Simulation summary

Formula, System, Theory, Remark, ⁷¹Ga quadrupolar coupling constant C_Q [MHz]
amorphous InGaZnO4, "Ga atom (bonded to 4 O; 2.57 Å from the defect) at interstitial H (charge -1; as a hydroxyl; nearest metals Ga at 2.6 Å, Zn at 2.6 Å, Zn at 2.7 Å, In at 3.0 Å and Ga at 3.2 Å)", LAK on r2SCAN geometries, "such values missed their lab check; a learned potential made the glass; it may ionize in a larger cell; metals trap two of the electrons, and in HSE06 such forms are almost never as stable as charge +1; includes a lasting rearrangement of the glass", -15.0